Calculated properties

Sc9ZrAl2 (P4/mmm); DFT-r2SCAN; average Sc Bader charge 0.81 e; average Zr Bader charge -2.39 e; average Al Bader charge -2.32 e
WFeNiIr (I-4m2); DFT-r2SCAN; average W Bader charge 0.87 e; average Fe Bader charge 0.39 e; average Ni Bader charge -0.17 e; average Ir Bader charge -1.09 e
BiCoFeO5 (Pbam); r2SCAN+U; average Bi Bader charge 2.17 e; average Co Bader charge 1.56 e; average Fe Bader charge 1.88 e; average O Bader charge -1.12 e
Zr3Pd7Si4 (C2/m); DFT-r2SCAN; average Zr Bader charge 1.71 e; average Pd Bader charge -0.77 e; average Si Bader charge 0.07 e
NaNpCl6 (C2/m); r2SCAN+rVV10; average Na Bader charge 0.89 e; average Np Bader charge 2.38 e; average Cl Bader charge -0.55 e
Ti4GaSbN2 (P-6m2); DFT-r2SCAN; average Ti Bader charge 1.46 e; average Ga Bader charge -1.01 e; average Sb Bader charge -0.97 e; average N Bader charge -1.94 e
Y3PdSi3 (Imm2); DFT-r2SCAN; average Y Bader charge 1.63 e; average Pd Bader charge -1.45 e; average Si Bader charge -1.15 e
Rb2PdTe2 (Immm); r2SCAN+rVV10; average Rb Bader charge 0.77 e; average Pd Bader charge -0.23 e; average Te Bader charge -0.65 e
Ca2Ni3AuGe4 (P-4m2); DFT-r2SCAN; average Ca Bader charge 1.40 e; average Ni Bader charge -0.39 e; average Au Bader charge -0.86 e; average Ge Bader charge -0.20 e
Ca2Nb3Ge4 (P21/c); DFT-r2SCAN; average Ca Bader charge 1.30 e; average Nb Bader charge 0.80 e; average Ge Bader charge -1.25 e
NbFePt3 (C2/c); DFT-r2SCAN; average Nb Bader charge 1.56 e; average Fe Bader charge 0.65 e; average Pt Bader charge -0.74 e
FeRuRh2 (P4/mmm); DFT-r2SCAN; average Fe Bader charge 0.58 e; average Ru Bader charge 0.16 e; average Rh Bader charge -0.37 e
Li4MnV3(PO4)4 (Pm); r2SCAN+U; average Li Bader charge 0.91 e; average Mn Bader charge 1.60 e; average V Bader charge 1.58 e; average P Bader charge 3.86 e; average O Bader charge -1.59 e
wurtzite-stannite Cu2ZnGeS4 (Pmn21); DFT-r2SCAN; average Cu Bader charge 0.54 e; average Zn Bader charge 0.96 e; average Ge Bader charge 1.37 e; average S Bader charge -0.85 e
K3Bi(PO4)2 (P21/m); DFT-r2SCAN; average K Bader charge 0.87 e; average Bi Bader charge 2.14 e; average P Bader charge 3.85 e; average O Bader charge -1.55 e
Ag2AuF3 (C2/m); DFT-r2SCAN; average Ag Bader charge 0.91 e; average Au Bader charge 0.23 e; average F Bader charge -0.68 e